Calculated properties

At the PBEsol on HSE06 geometries level, a defect pair of a substitutional As impurity at the Si site and a substitutional vanadium impurity at the Si site in 4H-carborundum (4H polytype, charge +1, spin 1/2, on the hexagonal site of Si and the quasi-cubic site of Si, about Cs symmetry, nucleus: Si with 4 C at 1.86 to 1.89 Å, 3.11 Å from the atom with the most spin, mean of 2 alike) shows a net spin on the atom (in its Voronoi cell) of 0.011 electrons.

According to HSE, Cl on O's site next to a vacancy of O in monoclinic ZrO2 [P21/c] (charge 0, spin 1/2, on the O site with 3 Zr at a mean 2.09 Å and the O site with 3 Zr at a mean 2.09 Å, about C1 symmetry, nucleus: Zr with 6 O at 2.03 to 2.32 Å and 1 Cl at 2.47 Å, 4.59 Å from the atom with the most spin) has a net spin on the atom (in its Voronoi cell) of 0.007 electrons, a net s spin on the atom (in its PAW sphere) of 0.001 electrons and a net d spin on the atom (in its PAW sphere) of 0.004 electrons.

At the DD-PBE0 on HSE06 geometries level, a substitutional Hg impurity at the Hf site in monoclinic hafnium dioxide (charge -1, spin 1/2, about C1 symmetry, nucleus: Hf with 7 O at 2.05 to 2.26 Å, 2.08 Å from the atom with the most spin) shows a net spin on the atom (in its Voronoi cell) of -0.004 electrons.

At the DD-PBE0 on HSE06 geometries level, a defect pair of a substitutional W impurity at the Hf site and an O self-interstitial in hafnium zirconate [Pc, #7] (polar orthorhombic phase, Hf and Zr in alternate (001) planes, charge +1, spin 1/2, about C1 symmetry, nucleus: Zr with 8 O at 2.13 to 2.46 Å, 4.4 Å from the atom with the most spin) (remark: this charge is never the stable one) shows a net spin on the atom (in its Voronoi cell) of 0.012 electrons.

According to DD-PBE0 on HSE06 geometries, a defect pair of a substitutional Be impurity at the Ga site and a vacant As site in cubic gallium monoarsenide (charge -1, spin 1/2, about Cs symmetry, nucleus: Ga with 3 As at 2.49 Å, with the most spin) (remark: this charge is never the stable one) has a net spin on the atom (in its Voronoi cell) of 0.369 electrons.

At the HSE level, Mo on Ge's site in diamond-cubic Ge [Fd-3m] (at the measured lattice, charge 0, spin 1, about Td symmetry, nucleus: Mo with 4 Ge at 2.48 to 2.49 Å, part of the defect and with the most spin) shows a net spin on the atom (in its Voronoi cell) of 1.993 electrons, a net s spin on the atom (in its PAW sphere) of 0.012 electrons, a net p spin on the atom (in its PAW sphere) of -0.010 electrons and a net d spin on the atom (in its PAW sphere) of 1.501 electrons.

At the r2SCAN on HSE06 geometries level, Te on Si's site next to Te on Si's site in diamond cubic Si [Fd-3m] (charge +1, spin 1/2, about C3v symmetry, nucleus: Te with 3 Si at 2.57 Å, part of the defect, 4.18 Å from the atom with the most spin) (remark: probably depends on the cell's size) shows a net spin on the atom (in its Voronoi cell) of 0.015 electrons.

According to PBEsol on HSE06 geometries, a substitutional Ti impurity at the Y site in cubic yttrium(III) oxide [Ia-3, #206] (charge +2, spin 1/2, on the Y site with 6 O at a mean 2.28 Å, about C1 symmetry, nucleus: Ti with 5 O at 1.85 to 2.13 Å, part of the defect, 2.93 Å from the atom with the most spin) has a net spin on the atom (in its Voronoi cell) of -0.013 electrons.

At the r2SCAN on HSE06 geometries level, Ge on La's site next to Y on La's site in hexagonal La2O3 [P-3m1] (charge 0, spin 1/2, about Cs symmetry, nucleus: La with 7 O at 2.38 to 2.72 Å, 3.91 Å from the atom with the most spin, mean of 2 alike) (remark: this charge is never the stable one) shows a net spin on the atom (in its Voronoi cell) of 0.005 electrons.

According to DD-PBE0 on HSE06 geometries, interstitial Pt in wurtzite GaN [P63mc] (charge +1, spin 1/2, about C1 symmetry, nucleus: Pt with 3 N at 1.95 to 2.45 Å and 5 Ga at 2.23 to 2.67 Å, part of the defect and with the most spin) has a net spin on the atom (in its Voronoi cell) of 0.336 electrons.